First-principles data

With DFT (PBE), we obtain for a (11-20)-oriented surface of CuZn [R-3m] (slab thickness = 7.8 Å) a mean density of states in a window of roughly ±0.2 eV centred on EF of 0.282 states/eV per atom.

With RPBE, we obtain for a (110)-oriented surface of monoclinic Cr3Se4 [C2/m] (slab thickness = 10.5 Å) a mean density of states in a window of roughly ±0.2 eV centred on EF of 0.344 states/eV per atom, a spin polarization near EF of 100 % and a largest local spin magnetic moment μ_spin of 3.482 Bohr magnetons.

With DFT (PBEsol), we obtain for a (11-20)-oriented surface of RhCo [R-3m] (slab thickness = 7.8 Å) a mean density of states in a window of roughly ±0.2 eV centred on EF of 1.529 states/eV per atom, a spin polarization near EF of -19.60 % and a largest local spin magnetic moment μ_spin of 1.899 Bohr magnetons.

Calculations on a (11-20)-oriented surface of EuGe2-type CaSi2 (slab thickness = 5.8 Å) with DFT-LDA yield a mean density of states in a window of roughly ±0.2 eV centred on EF of 0.488 states/eV per atom.